Simulation summary

r2SCAN meta-GGA predicts that Co3InN [Pm-3m] has a mean on site force constant (Co) of 159 N/m, a mean on site force constant (In) of 156 N/m and a mean on site force constant (N) of 247 N/m.
r2SCAN+SOC predicts that ZrRh₃B [Pm3̄m, cubic] (remark: The undoped crystal's own electrons and holes change the coefficient by 10 μV/K or more up to 10²⁰ per cm³ at 300 K, up to 10²⁰ at 600 K and up to 10²¹ at 900 K, and the second set's often at heavier doping and lower temperature too. Those values, of which some even have their sign reversed, hang on the overlap, and on giving electrons and holes the same relaxation time. r2SCAN can close a real gap. HSE06 gives these bands no gap) has a undoped Seebeck coefficient (300 K) of -11 μV/K, a undoped Seebeck coefficient (600 K) of -5 μV/K and a undoped Seebeck coefficient (900 K) of 6 μV/K.
r2SCAN meta-GGA predicts that Rb₆Si₂O₇ [P2₁/c, monoclinic] (absolute temperature 300 K) has a frequency below which heat is carried in 100 nm grains (50%) of 34 cm-1 and a frequency below which heat is carried in 100 nm grains (90%) of 201 cm-1.
r2SCAN+SOC predicts that electron carriers in BaSrTe₂ [R3̄m, rhombohedral] has a highest power factor over relaxation time (300 K) of 10 ×10¹⁰ W/(m K² s), a highest power factor over relaxation time (600 K) of 28 ×10¹⁰ W/(m K² s) and a highest power factor over relaxation time (900 K) of 51 ×10¹⁰ W/(m K² s).